caesium niobate (CsNbO3) (space group R3m, no. 160) was studied in r²SCAN (remark: doubtful), where its mh* (harmonic average over directions) equals 2.382 m0.

Rb2GaF5 (space group P4/mmm, no. 123) (same cell size and shape as K2GaF5) was studied in PBEsol, where its calculated band gap equals 5.93 eV.

Ba2PtO4 (space group Pbam, no. 55) was studied in HSE06, where its average volume per atom equals 16.0 Å³/atom.

Within PET-OMat-S (machine-learned potential), Sr4PtAu (space group P4/mmm) is found to have a formation energy from the elements of -0.60 eV atom⁻¹.

CdInPSe (space group R3m) was studied in r²SCAN, where its lowest optical phonon frequency at Γ (imaginary shown as negative) equals 43.08 cm⁻¹, its average lattice thermal conductivity at 300 K equals 10.78 W/mK, its lattice thermal conductivity perpendicular to the c axis at 300 K equals 10.86 W/mK and its orientation-averaged phonon thermal conductivity at 300 K for isotopically pure material equals 10.98 W/mK.

Within DD-RSH-CAM, N2H8AtCl (space group F-43m, no. 216) (at a pressure of 3 GPa) is found to have a calculated band gap of 6.29 eV.

ZnCdSeTe (space group R3m, no. 160) was studied in PBEsol, where its calculated band gap equals 0.00 eV.

CrGeS2 (space group R-3m) was studied in PBEsol (remark: not the ground state), where its K0 equals 67 GPa.

NaBrF2 (space group P63/mmc) (-1.5% uniaxial strain along [0001]) was studied in r²SCAN, where its unit cell dimension a equals 3.788 Å, its cell length c equals 11.61 Å, its mass per unit volume equals 3.244 g cm⁻³, its average nearest-neighbour interatomic distance equals 2.083 Å, its minimum distance from Br to its nearest neighbors equals 1.987 Å and its largest Br–ligand distance in the first coordination shell equals 1.987 Å.

C15 NbCr2 (ε_biax = +1% in the (001) plane) was studied in r²SCAN, where its mass per unit volume equals 7.868 g cm⁻³, its average nearest-neighbour interatomic distance equals 2.573 Å, its minimum distance from Cr to its nearest neighbors equals 2.440 Å, its largest Cr–ligand distance in the first coordination shell equals 2.469 Å and its lattice strain perpendicular to the (001) planes equals -1.398 %. In experiments on unstrained NbCr2 (C15, Fd-3m), the density is 7.7 g/cm³ (298 K).

Zr2Si2TeSe (space group P4mm, no. 99) (ε_biax = +2% in the (110) plane) was studied in r²SCAN, where its average volume per atom equals 21.6 Å³/atom.

SrMgAg2In2 (space group P-3m1, no. 164) was studied in PBEsol, where its formation energy from the elements equals -0.30 eV atom⁻¹.